compound  space group  case  theory  calculated absolute deviation of the G₀W₀ quasiparticle gap from 0.8 eV [eV]
RbGa3  I-4m2  start: r²SCAN  derived from G0W0 from r2SCAN  0.27